Calculated properties

## Sr₂TeI₂ in P-3m1, no. 164
LDA results
lowest zone-centre optic mode frequency (negative when imaginary): 47.23 cm^-1

## CsHO in Cmc21, +3% biaxial strain in the (001) plane
HSE06 results
lowest zone-centre optic mode frequency (negative when imaginary): 40.11 cm^-1

## LaNi4Cu in F-43m
HSE06 results
lowest zone-centre optic mode frequency (negative when imaginary): 94.62 cm^-1

## Cu₂InGaSe₂S₂ in Fmm2, no. 42, -2.25% axial strain along [010] at fixed cross-section
PBEsol results
lowest zone-centre optic mode frequency (negative when imaginary): 54.48 cm^-1

## LaPO₄ in I4₁/a, no. 88, same cell size and shape as LaAsO₄
r2SCAN results
lowest zone-centre optic mode frequency (negative when imaginary): 88.98 cm^-1
ε_∞ (isotropic average): 3.489
static refractive index n(0) averaged over directions: 1.868
birefringence n_∥ − n_⊥ relative to the optic axis: 0.002
measured: unstrained LaPO4 (monazite, P21/c): refractive index 1.84 (at 589 nm, greatest principal value)

## HgCd4STe4 in R3m
MACE-MPA-0 (machine-learned potential) results
lowest zone-centre optic mode frequency (negative when imaginary): 18.76 cm^-1

## Hf₂In₂N in R-3m, no. 166
PBEsol results
lowest zone-centre optic mode frequency (negative when imaginary): 54.63 cm^-1

## C40 TaSi2 in P6222, at 10 GPa
SevenNet-0 (machine-learned potential) results
lowest zone-centre optic mode frequency (negative when imaginary): 88.47 cm^-1

## WCu₂ in P6/mmm, no. 191
PBEsol results
remark: doubtful: two programs disagree under PBEsol
lowest zone-centre optic mode frequency (negative when imaginary): 48.47 cm^-1

## MgAgZn₂ in Cmmm, no. 65
MACE-MPA-0 (machine-learned potential) results
lowest zone-centre optic mode frequency (negative when imaginary): 57.76 cm^-1

## AuAlSe2 in P-4m2
rev-vdW-DF2 results
lowest zone-centre optic mode frequency (negative when imaginary): -93.37 cm^-1

## TiPt₂In in Fm-3m, no. 225
r2SCAN results
lowest zone-centre optic mode frequency (negative when imaginary): 32.71 cm^-1

## D022 TaAl₃ in I4/mmm, no. 139, -1% (001) biaxial strain
r2SCAN results
lowest zone-centre optic mode frequency (negative when imaginary): 166.3 cm^-1

## BaMgZrSe₄ in P4/nbm, no. 125, (001) biaxial strain, ε_∥ = +2.4%, ε_⊥ = 0
PBEsol results
lowest zone-centre optic mode frequency (negative when imaginary): 34.64 cm^-1
ε_∞ (isotropic average): 5.189
static refractive index n(0) averaged over directions: 2.278
birefringence n_∥ − n_⊥ relative to the optic axis: -0.072

## Pb₅SSe₃Te in R3m, no. 160
r2SCAN results
lowest zone-centre optic mode frequency (negative when imaginary): 12.84 cm^-1

## BaCa₂S₃ in P-3m1, no. 164
PBEsol results
lowest zone-centre optic mode frequency (negative when imaginary): 86.93 cm^-1
ε_∞ (isotropic average): 5.284
static refractive index n(0) averaged over directions: 2.299
birefringence n_∥ − n_⊥ relative to the optic axis: 0.024